DFT results

AgWSbO6 in P-31c / DFT-r2SCAN / formation energy per atom: -1.6 eV atom⁻¹
Ta3NbC2As2 in P3m1 / DFT-r2SCAN / formation energy per atom: -0.7 eV atom⁻¹
tetragonal KAuO in #139 / DFT-r2SCAN / formation energy per atom: -1.0 eV atom⁻¹
cubic Fr₂PCl₇ in #225 / r2SCAN+rVV10 / formation energy per atom: -1.4 eV atom⁻¹
NaAg2PuCl6 in R-3 / r2SCAN+rVV10 / formation energy per atom: -1.7 eV atom⁻¹
monoclinic KBeVTe₃ in #11 / r2SCAN+rVV10 / formation energy per atom: -0.7 eV atom⁻¹
monoclinic HfNb₅C₆ in #12 / DFT-r2SCAN / formation energy per atom: -0.7 eV atom⁻¹
monoclinic Zn₂SnCl₆ in #15 / r2SCAN+rVV10 / formation energy per atom: -1.3 eV atom⁻¹